Simulation summary

LC-ωPBE-D3(BJ)/SMD//B3LYP-D4 gives aqueous Al-N scission with H₃PO₄ as the etching species (Al(NH₂)₂(NH₃)-NHAl(NH₂)₂(NH₃) cluster for AlN) (3 further explicit waters, etchant at 1 mol/L, a path on which the metal first binds the new group) (remark: this method missed its lab check; the metal has fewer neighbors than in many solids, so may react far more easily than its film; the metal may hold too few waters; ωB97M-V's barriers on metals are below measured ones; forms with a further bridge, which can be much lower, were left out) a Gibbs free energy barrier at 25 °C (largest rise from the reactants or any preceding minimum) of 61.9 kJ mol⁻¹ and a log10 of the reaction rate per bond in 1/s from the Eyring equation at 25 °C with 1 M etchant of 2.0. LC-ωPBE-D3(BJ)/SMD//B3LYP-D4 predicts that the cleavage of the Mo–O bond by aqueous F⁻ in the MoO₂(OH)-OMoO₂OH cluster model of MoO₃ (3 further explicit waters, etchant at 1 mol/L, a path on which the metal first binds the new group) (remark: this method missed its lab check; the metal has fewer neighbors than in many solids, so may react far more easily than its film; the metal may hold too few waters; ωB97M-V's barriers on metals are below measured ones; forms with a further bridge, which can be much lower, were left out) has a Gibbs free energy barrier at 25 °C (largest rise from the reactants or any preceding minimum) of 31.9 kJ mol⁻¹ and a log10 of the reaction rate per bond in 1/s from the Eyring equation at 25 °C with 1 M etchant of 7.2. ωB97M-V/SMD//B3LYP-D4 gives the aqueous cleavage of the Zr-O bond of Zr(OH)3-OZr(OH)3 (a cluster model of ZrO2) by F⁻ (6 further explicit waters, etchant at 1 mol/L, a path on which the metal first binds the new group) (remark: this method missed its lab check; the metal has fewer neighbors than in many solids, so may react far more easily than its film; the metal may hold too few waters; ωB97M-V's barriers on metals are below measured ones; forms with a further bridge, which can be much lower, were left out) a Gibbs free energy barrier at 25 °C (largest rise from the reactants or any preceding minimum) of 54.1 kJ mol⁻¹ and a log10 of the reaction rate per bond in 1/s from the Eyring equation at 25 °C with 1 M etchant of 3.3. r²SCAN-D4/SMD//B3LYP-D4 gives the wet-etch step in which aqueous OH⁻ breaks the Si-O bond of the SiO₂ cluster model SiF₃-OSi(OH)₃ (6 further explicit waters, etchant at 1 mol/L, associative path) (remark: this method missed its lab check) a Gibbs free energy barrier at 25 °C (largest rise from the reactants or any preceding minimum) of 49.2 kJ mol⁻¹ and a log10 of the reaction rate per bond in 1/s from the Eyring equation at 25 °C with 1 M etchant of 4.2. PBE0-D3(BJ)/SMD//B3LYP-D4 predicts that the aqueous oxidation of the Si-Si bond of Si(BH3⁻)(SiH3)(OH)-SiH3 (a cluster model of silicon with boron) by H2O2 (3 further explicit waters, etchant at 1 mol/L, an alternative to the lowest path found, multistep oxidation) (remark: this method missed its lab check) has a Gibbs free energy barrier at 25 °C (largest rise from the reactants or any preceding minimum) of 130.5 kJ mol⁻¹. PBE0-D3(BJ)/SMD//B3LYP-D4 predicts that the aqueous reaction HfF₃-NH₂ + F⁻ (Hf–N cleavage, cluster model of an oxidized Hf nitride surface) (3 further explicit waters, etchant at 1 mol/L, a path on which the metal first binds the new group) (remark: this method missed its lab check; the metal has fewer neighbors than in many solids, so may react far more easily than its film; the metal may hold too few waters; ωB97M-V's barriers on metals are below measured ones) has a Gibbs free energy barrier at 25 °C (largest rise from the reactants or any preceding minimum) of 56.0 kJ mol⁻¹ and a log10 of the reaction rate per bond in 1/s from the Eyring equation at 25 °C with 1 M etchant of 3.0. PBE0-D3(BJ)/SMD//B3LYP-D4 gives the aqueous cleavage of the Si-Cl bond of SiH3-Cl by HF (3 further explicit waters, etchant at 1 mol/L, associative path) (remark: this method missed its lab check) a Gibbs free energy barrier at 25 °C (largest rise from the reactants or any preceding minimum) of 26.8 kJ mol⁻¹ and a log10 of the reaction rate per bond in 1/s from the Eyring equation at 25 °C with 1 M etchant of 8.1. ωB97M-V/SMD//B3LYP-D4 gives the wet-etch step in which aqueous OH⁻ breaks the Si-O bond of the SiO₂ cluster model Si(OSiH₃)F₂-OSiH₃ (6 further explicit waters, etchant at 1 mol/L, a second alternative to the lowest path found, associative path) (remark: this method missed its lab check) a Gibbs free energy barrier at 25 °C (largest rise from the reactants or any preceding minimum) of 71.4 kJ mol⁻¹. ωB97M-V/C-PCM//B3LYP-D4 gives the Si-Si bond oxidation of SiH(OSiH₃)₂-SiH₃ (cluster model of silicon's native oxide) by H₂O₂ with HCl in aqueous solution (3 further explicit waters, etchant at 1 mol/L, its parts already together, an alternative to the lowest path found, multistep oxidation) (remark: this method missed its lab check) a Gibbs free energy barrier at 25 °C (largest rise from the reactants or any preceding minimum) of 132.9 kJ mol⁻¹. PBE0-D3(BJ)/SMD//B3LYP-D4 predicts that the wet-etch step in which aqueous HF₂⁻ breaks the Ta-O bond of the Ta₂O₅ cluster model TaO(OH)₂-OTaO(OH)₂ (3 further explicit waters, etchant at 1 mol/L, a path on which the metal first binds the new group) (remark: this method missed its lab check; the metal has fewer neighbors than in many solids, so may react far more easily than its film; the metal may hold too few waters; ωB97M-V's barriers on metals are below measured ones; forms with a further bridge, which can be much lower, were left out) has a Gibbs free energy barrier at 25 °C (largest rise from the reactants or any preceding minimum) of 60.0 kJ mol⁻¹ and a log10 of the reaction rate per bond in 1/s from the Eyring equation at 25 °C with 1 M etchant of 2.3. PBE0-D3(BJ)/SMD//B3LYP-D4 predicts that the breaking of the Si-N bond by H₂PO₄⁻(aq) in SiN_x modeled as the cluster Si(NHSiH₃)₂(NH₂)-NHSiH₃ (3 further explicit waters, etchant at 1 mol/L, associative path) (remark: this method missed its lab check; ωB97M-V's Si-N barriers are far below those from measured etch rates) has a Gibbs free energy barrier at 25 °C (largest rise from the reactants or any preceding minimum) of 36.0 kJ mol⁻¹ and a log10 of the reaction rate per bond in 1/s from the Eyring equation at 25 °C with 1 M etchant of 6.5. ωB97M-V/C-PCM//B3LYP-D4 gives the aqueous oxidation of the Si-Sb bond of SiH2(OH)-SbH2 (a cluster model of antimony-doped silicon) by H2O2 with HF (3 further explicit waters, etchant at 1 mol/L, its parts already together, one-step oxidation) (remark: this method missed its lab check) a Gibbs free energy barrier at 25 °C (largest rise from the reactants or any preceding minimum) of 94.4 kJ mol⁻¹ and a log10 of the per-bond transition state theory rate in s⁻¹ at 25 °C with 1 M preformed etchant complex of -3.7.